DFT results

Mg2Zn2S3Te (space group P3m1)
functional: LDA
shear modulus (Hill average): 21.02 GPa
Young's modulus (Hill average): 56.69 GPa
elastic constant C11: 91.03 GPa
elastic constant C12: 48.93 GPa
elastic constant C13: 41.75 GPa
elastic constant C33: 115.2 GPa

CaMgSe2 (space group R3m)
functional: HSE06
theoretical band gap: 3.07 eV